Calculated properties

LiZn2ScS4 (P3m1) was studied in r2SCAN+rVV10, where its shear modulus equals 33 GPa and its elastic modulus equals 86 GPa. K2HgSnTe4 (I-42m) was studied in r2SCAN+rVV10, where its enthalpy of formation equals -0.69 eV/atom. Bi2MnSnS6 (P2_1/c, No. 14) was studied in r2SCAN+rVV10, where its volume per atom equals 22.1 Å3/atom. Within r2SCAN+rVV10, Hf2MoO7 (P2_1/c, No. 14) is found to have a crystal density of 8.05 g/cm3 and an energy relative to competing phases of 52 meV atom⁻¹.